Ti-Co-Hg compound Ti4CoHg (P4/mmm, #123) by mBEEF → calculated band gap 0.0 eV
gold silicide (Au6Si) (R-3m, #166) by HSEsol → calculated band gap 0.0 eV
Mg3HfTi2Ag6 (Cmmm), +1% uniaxial strain along [100] by DFT-r2SCAN → calculated band gap 0.0 eV
ZnHg3STe3 (R3m, #160) by rVV10 → calculated band gap 0.0 eV
Ga5Al3Se5S3 (P3m1, #156) by HSE06+D3(BJ) → calculated band gap 1.8 eV
BaSrZrMnO6 (F-43m, #216), magnetic ordering: 120° spiral by DFT-r2SCAN → calculated band gap 2.4 eV
cesium rubidium magnesium iodide (CsRbMgI4) (I4mm, #107) by DFT-HSE06 → calculated band gap 3.6 eV
1T-tantalum(IV) sulfide, under uniaxial strain of -1% in the [11-20] direction by HSE06+D3(BJ) → calculated band gap 0.0 eV
In5B2P5As2 (Imm2, #44) by DFT-HSE06 → calculated band gap 0.6 eV
magnesium lanthanum bismuth oxide (Mg2LaBiO6) (R3, #146), R3 configuration, 62% heteroatomic pairs by DFT-HSE06 → calculated band gap 1.6 eV
InSiTe3 (P-31m), +1.5% shear strain between [11-20] and [1-100] by HSE06+D3(BJ) → calculated band gap 0.9 eV
Ti-Zn-Rh compound Ti4ZnRh (P4/nmm, #129), under uniaxial strain of -1.5% in the [110] direction by DFT-r2SCAN → calculated band gap 0.0 eV